Simulation summary

compound	space group	functional	remark	ΔE_f [eV atom⁻¹]
Fe4Pt4Ni	No. 139	SevenNet-0 (machine-learned potential)	-	-0.1
Cs2PtAs2	No. 63	MACE-MPA-0 (machine-learned potential)	-	-0.5
Zr4C2PSe	No. 187	RPA@PBEsol	doubtful: it includes the strain energy of another functional's geometry	-1.3
Cr2Ni2AgAu3	No. 69	BEEF-vdW	-	0.2
Rh6SnPb	No. 8	AM05	doubtful: it includes the strain energy of another functional's geometry	-0.1
LaPdCuCd	No. 160	r²SCAN	-	-0.5
Ag9Al5Si	No. 146	r²SCAN+rVV10	-	0.1
Ca2ReO4	No. 139	r²SCAN+rVV10	doubtful: it includes the strain energy of another functional's geometry	-2.5
Al7Mn2	No. 12	PET-OMat-S (machine-learned potential)	-	-0.2
C9H7As3	No. 2	rVV10	-	0.3
NbSnS2Se2	No. 164	r²SCAN-L	doubtful: it includes the strain energy of another functional's geometry	-0.7
Sc3Ag3MnSe8	No. 166	PET-OMat-S (machine-learned potential)	-	-0.9
Au3I2ClBr6	No. 12	r²SCAN	-	-0.1
RbYIn2I6	No. 146	r²SCAN+rVV10	doubtful: it includes the strain energy of another functional's geometry	-1.4
Sr2Ni3Ag4	No. 69	PBEsol	-	-0.1
stillwellite-type PbBPO5	-	MACE-MPA-0 (machine-learned potential)	-	-2.3
K2CaPbBr6	No. 225	PBEsol	-	-1.6
FeCu2Pt2Pd4	Imm2	PET-OMat-S (machine-learned potential)	-	-0.1
ordered HgSe0.8Te0.2	No. 156	PBEsol	-	-0.2
MgHgGe2As4	No. 82	PBEsol	-	-0.1
Ir4Co5Ni	P-6m2	MACE-MPA-0 (machine-learned potential)	-	0.1
LaY2Sc3O9	No. 8	MACE-MPA-0 (machine-learned potential)	-	-3.6
ordered Sn0.375Ge0.25Si0.375	No. 156	r²SCAN	-	0.2
Rh4AuMg3	No. 139	PET-MAD-S 1.6 (machine-learned potential)	-	-0.4